half-Heusler PdMnSb | WC | net moment: 1.35 μB/atom; vs measured: saturation moment per atom = 1.32 μB (C1b)
MgPb2S3 in Pmn21, orthorhombic | PET-OMAD-S (machine-learned potential) | volume: 24.0 Å³/atom